The (11-20) surface of CuInSSe [R3m] (8.0 Å film) was studied in PET-MAD-S 1.6 (machine-learned potential), where its surface energy per unit area equals 0.4 J/m².
Within PBEsol, triclinic ordered Ge0.5Si4.5C [P1] is found to have a density of states within about 0.4 eV of the Fermi energy of 0.137 states/eV per atom.
monoclinic ordered HfSnS2.5Se1.5 [Pm] was studied in PET-OMAD-S (machine-learned potential) (remark: doubtful: it includes the strain energy of another functional's geometry), where its E_f equals -0.9 eV atom⁻¹.
Within PBEsol, cubic Mg3As2P4 [P-43m] (remark: doubtful: it includes the strain energy of another functional's geometry) is found to have an E_f of -0.1 eV atom⁻¹.